Simulation summary

r²SCAN+rVV10 predicts that the reaction O-SiHMe(OEt)* + H2O → O-SiHMe(OH)* + EtOH (co-reactant's ligand exchange; following O-H* + SiHMe(OEt)2 → O-SiHMe(OEt)* + EtOH; the grafted Si is bonded to one O of the surface) on amorphous SiO2 with 4.1 OH/nm² (1.45 nm² cell) (remark: this method missed its lab check on barriers; one patch of a glass that a learned potential made) has an activation barrier (from the adsorbed state) of 0.92 eV, a transition-state energy (relative to the separated reactants) of 0.43 eV and a reverse barrier (from the adsorbed products) of 0.63 eV.
PBE0-D3(BJ)//ωB97X-D3(BJ) predicts that the gas-phase electron-impact dissociative ionization B(CF3) + e⁻ → B⁺ + CF3 + 2e⁻ (remark: not checked against measurements) has a thermochemical threshold energy at 0 K of 11.83 eV.
LAK on r²SCAN geometries predicts that an In atom (bonded to 4 O; 3.58 Å from the defect) at an O vacancy (charge 0; the missing O was bonded to 2 In and 2 Zn; nearest metals In at 1.4 Å, Zn at 2.0 Å, Zn at 2.0 Å, Zn at 3.3 Å and Ga at 3.3 Å) in a-InGaZnO4 cooled at a rate of 270 × 10¹² K/s (remark: such values missed their lab check, which had only other elements; a learned potential made the glass; the structure isn't a minimum in HSE06; includes a lasting rearrangement of the glass) has a quadrupole coupling C_Q of ¹¹⁵In of 138 MHz.
harmonic transition-state theory on RPBE//rev-vdW-DF2 predicts that the reaction C2H2* + O* → CHC* + OH* on Rh(111) has a log10 of the forward rate constant in s⁻¹ (200 °C, per site at unit coverages) of -4.4, a log10 of the forward rate constant in s⁻¹ (300 °C, per site at unit coverages) of -1.2, a log10 of the forward rate constant in s⁻¹ (400 °C, per site at unit coverages) of 1.0 and a log10 of the backward rate constant in s⁻¹ (300 °C, per site at unit coverages) of 3.9.